Crystal, Symmetry, System, Method, Remark, Result
niobium titanium tin sulfide Nb₂TiSnS₈, P1̄, "uniaxial ε_[001] = +3%, ε⊥ = 0", rVV10, -, lowest zone-center optical phonon frequency (negative if imaginary) -107.5 cm-1
4H-Au, P6₃/mmc, P63/mmc starting geometry, LDA, doubtful, avg. Fermi velocity vF 13.45 10⁵ m/s
beryllium zinc telluride BeZn₃Te₄, P4̄3m, -, TM, -, mean atomic volume 26 Å3/atom
Ba₂ZnSbO₆, Fm3̄m, -, PBEsol, -, lowest zone-center optical phonon frequency (negative if imaginary) 114.7 cm-1
KMgZnBO₃Br₂, R3, -, PBEsol, -, mean atomic volume 23 Å3/atom
potassium rubidium beryllium phosphide K₃RbBeP₂, R3m, -, r2SCAN, -, calculated energy band gap 1.5 eV
barium nickel oxide Ba₃NiO₄, R3̄c, -, PET-OMat-S (machine-learned potential), -, mean atomic volume 19 Å3/atom
SrPbAlNbO₆, F4̄3m, -, r2SCAN, -, formation energy -2.9 eV per atom
CdHg2ZnTe4, I-4, -, HSE06, -, formation energy -0.4 eV per atom
Cu₃TaS₃Te, R3m, -, r2SCAN+D3(BJ), doubtful: it includes the strain energy of another functional's geometry, formation energy -0.6 eV per atom
ZrPd2Ag, I4/mmm, -, MACE-MPA-0 (machine-learned potential), -, mean atomic volume 17 Å3/atom
intermetallic CrFe₄Ni, F4̄3m, -, r2SCAN+rVV10, -, mean atomic volume 13 Å3/atom
mercury lead sulfide HgPb₃S₄, P4̄3m, -, TPSS, -, formation energy -0.3 eV per atom
intermetallic MgNb₂Ni₃, P4/mmm, biaxially strained by -0.8% in the (001) plane, HSE06, -, density of states within about 0.2 eV of the Fermi energy 0.430 states/eV per atom; total energy per atom referenced to zero strain 1.491 meV/atom; mean in-plane stress σ∥ (positive = tensile) -2.332 GPa
gallium aluminum nitride GaAl₂N₃, P6₃mc, "(0001) biaxial strain, ε∥ = +1%, ε⊥ = 0", r2SCAN, -, total energy per atom referenced to zero strain 3.270 meV/atom; mean in-plane stress σ∥ (positive = tensile) 5.076 GPa
AlB₂N₃, Cm, biaxially strained by +2% in the (001) plane, r2SCAN+rVV10, -, distance from B to its farthest first-shell neighbor 1.504 Å; strain component in the direction normal to (001) -0.467 %
hafnium copper germanide Hf₂CuGe, P4/mmm, -, N12, -, mean atomic volume 17 Å3/atom
Li3CeBi2, P-3m1, +1.5% biaxial strain in the (10-10) plane, PET-OMat-S (machine-learned potential), -, total energy per atom referenced to zero strain 2.470 meV/atom; mean in-plane stress σ∥ (positive = tensile) 1.065 GPa
Ba4CaSe5, R-3m, +3.38% shear strain between [0001] and [1-100], PBEsol, -, εs 14
lithium magnesium gallium oxide LiMgGaO₃, Imm2, -, HSE06+BSE, -, RI at 589 nm (incl. excitons) 1.907
MgZn5Se6, Cm, -, r2SCAN, -, εs 9
Li₃BrCl₂, Imm2, -, r2SCAN, -, calculated energy band gap 5.9 eV
InSeH, P-1, -, HSE06, -, density of states within about 0.2 eV of the Fermi energy 0.186 states/eV per atom
Ga₅AlAs₄Sb₂, Pmm2, -, SCAN+rVV10, -, formation energy -0.3 eV per atom
calcium lead titanium oxide CaPbTi₂O₆, Amm2, -, r2SCAN, -, mean atomic volume 13 Å3/atom
intermetallic MgHf₂Zn, P4mm, -, r2SCAN, -, mean atomic volume 20 Å3/atom
hafnium nickel carbide HfNiC, P6̄2m, -, r2SCAN, doubtful, phonon-limited basal-plane resistivity at 300 K 112.0 μΩ cm; c-axis resistivity due to electron-phonon scattering at 300 K 41.66 μΩ cm; dimensionless electron–phonon coupling λel-ph 0.159; electron MFP at 300 K 10.57 nm
rhombohedral BiFeO₃, R3c, -, PBEsol+SOC, -, "calculated direct gap Eg,dir 0.819 eV"
TiNbCr4, F-43m, -, RPA@r2SCAN, -, formation energy -0.1 eV per atom
copper zinc selenide Cu₅ZnSe, P4/mmm, at the lattice parameters of Ni₅ZnSe, r2SCAN+rVV10, -, density of states within about 0.2 eV of the Fermi energy 0.252 states/eV per atom
intermetallic IrPt, R3̄m, -, HSE06, -, lowest zone-center optical phonon frequency (negative if imaginary) 59.29 cm-1
B₃P₂Sb, P3m1, biaxially strained by +1% in the (0001) plane, PET-OMat-S (machine-learned potential), -, "κl,avg (300 K) 105.8 W/(m K); κph(300 K) perpendicular to the c axis 129.2 W/(m K); c-axis phonon thermal conductivity κph at T = 300 K 58.88 W/(m K); κl,avg (300 K, no isotope scattering) 118.1 W/(m K)"